ScAlN2 (P4/mmm) by r²SCAN (remark: doubtful: it includes the strain energy of another functional's geometry) → mixing energy relative to ScN and AlN in the Fm-3m structure 219.4 meV/atom